First-principles data

When tetragonal Zn₄Pt₃RhSr₂ [No. 115] is calculated with r²SCAN, the number of electrons in occupied 4d states per Rh atom is 8.8, the barycentre of the filled part of the Rh 4d band referenced to the Fermi energy is -1.64 eV, the number of electrons in occupied 5d states per Pt atom is 9.4, the barycentre of the filled part of the Pt 5d band referenced to the Fermi energy is -2.97 eV, the number of electrons in occupied 3d states per Zn atom is 10 and the barycentre of the filled part of the Zn 3d band referenced to the Fermi energy is -7.08 eV.
We ran r²SCAN on La3YIn12 [P4/mmm] and found that its ΔHf is -0.6 eV atom⁻¹.
When trigonal ScLa₂P₃ [No. 164] is calculated with r²SCAN, the mean net atomic charge of La from Bader analysis is 1.69 e, the mean net atomic charge of Sc from Bader analysis is 1.74 e and the mean net atomic charge of P from Bader analysis is -1.71 e.
We ran r²SCAN on trigonal IrRh₂Mg₆ [No. 164] and found that its L* value is 80, its redness (a*) is 2, its CIE 1976 b* coordinate is 9 and its chroma in the CIE L*a*b* colour space is 9.
When orthorhombic Ga₄PtNiSc₂ [No. 38] is calculated with r²SCAN, the main component Vzz of the EFG tensor at Ni is 2.59 ×10²¹ V/m², the Ni quadrupolar asymmetry parameter ηQ is 0.42, the abs(CQ) for Ni is 10.1 MHz and the highest-frequency Ni NQR line is 5.21 MHz.
We ran r²SCAN+rVV10 on trigonal AgErP₂Se₆ [No. 163] and found that its Pugh's ductility index (B/G) is 1.87, its longitudinal sound velocity vL is 2.94 km s⁻¹, its transverse acoustic velocity is 1.64 km s⁻¹, its mean sound speed is 1.83 km s⁻¹, its Debye temp. is 186 K and its minimum lattice thermal conductivity κ_min is 0.40 W/m·K.
When cubic RuCr₄W [No. 216] is calculated with r²SCAN, the atomic volume is 13 Å³/atom.
We ran r²SCAN on MgF2 [I41/amd] and found that its second-order elastic constant C11 is 199 GPa, its second-order elastic constant C12 is 36.0 GPa, its second-order elastic constant C13 is 46.7 GPa, its second-order elastic constant C33 is 96.1 GPa, its second-order elastic constant C44 is 21.9 GPa and its second-order elastic constant C66 is 27.3 GPa.
When 6H-perovskite Ir₂InBa₃O₉ is calculated with HSE06, the calculated VBM–CBM gap is 0.0 eV.
When Heusler MnRu₂Ge is calculated with r²SCAN, the Drude plasma frequency is 3.77 eV, the square root of the mean-square Fermi velocity is 3.71 ×10⁵ m/s and the resistivity–mean free path product (ρλ) is 13.7 ×10⁻¹⁶ Ω m².
When orthorhombic Sn₃CuAs₄ [No. 31] is calculated with r²SCAN+rVV10, the shortest Cu–As distance is 2.36 Å and the shortest Sn–As distance is 2.64 Å.
When BaLa2Au6 [P6/mmm] is calculated with r²SCAN, the ΔHf is -0.8 eV atom⁻¹.
We ran r²SCAN on trigonal Cu₂MgSrSi₂ [No. 164] and found that its reflectance dip wavelength is 650 nm and its dip reflectivity R_dip is 30 %.
We ran HSE06 on monoclinic C₇H₅BrN₂ [No. 14] and found that its calculated VBM–CBM gap is 4.0 eV.
We ran r²SCAN on Nb3Ru4Cu [I4/mmm] and found that its second-order elastic constant C11 is 401 GPa, its second-order elastic constant C12 is 163 GPa, its second-order elastic constant C13 is 176 GPa, its second-order elastic constant C33 is 375 GPa, its second-order elastic constant C44 is 105 GPa and its second-order elastic constant C66 is 91.0 GPa.
We ran r²SCAN on tetragonal In₂ScY [No. 123] and found that its average interband ε₂ between 800 and 2500 nm is 25.
We ran r²SCAN+rVV10 on triclinic C₂₀H₂₆CdN₄O₁₂S₂ [No. 2] and found that its electron m* at 2° relative to the a axis is 13 m_0.
We ran r²SCAN on hexagonal AlIrCeH₂ [No. 194] and found that its width of the photon-energy range with hyperbolic dispersion is 0.00 eV and its average interband ε₂ between 800 and 2500 nm is 22.
We ran r²SCAN on Sc2MgPt2 [Immm] and found that its Drude plasma frequency is 4.29 eV, its square root of the mean-square Fermi velocity is 4.09 ×10⁵ m/s, its resistivity–mean free path product (ρλ) is 12.4 ×10⁻¹⁶ Ω m², its minimum unscreened plasma frequency is 2.91 eV, its maximum Drude plasma frequency is 5.94 eV and its product of bulk resistivity and mean free path (ρ0λ) along the optimal axis is 7.16 ×10⁻¹⁶ Ω m².
We ran r²SCAN on ZrMn4B2 [Cmmm] and found that its mean net atomic charge of Zr from Bader analysis is 1.71 e, its mean net atomic charge of Mn from Bader analysis is 0.14 e and its mean net atomic charge of B from Bader analysis is -1.13 e.
We ran r²SCAN on TiNbMoRh [P4mm] and found that its maximum ρλ over the transport axes is 36.5 ×10⁻¹⁶ Ω m².
We ran r²SCAN shifted to the HSE06 gap on tetragonal ordered Mg₀.₅Hg₀.₂₅Cd₀.₂₅S [No. 121] and found that its ordinary refractive index at 589 nm is 2.37 and its refractive index along the c axis at 589 nm is 2.35.
We ran r²SCAN on Zn2WMoN4 [P-6m2] and found that its ΔHf is -0.4 eV atom⁻¹.
When tetragonal Ga₉Rb₂Fr [No. 119] is calculated with r²SCAN, the mean Fr Bader volume is 36.7 Å^3, the mean Rb Bader volume is 26.8 Å^3 and the mean Ga Bader volume is 23.9 Å^3.